Simulation summary

Q: What does r2SCAN+rVV10 give for the (001) facet of IrSc3 (Cmcm)?
A: The work function φ is 3.01 eV.

Q: What does r2SCAN meta-GGA give for the (010) facet of PtGe4 (Ccce)?
A: The work function φ is 4.73 eV.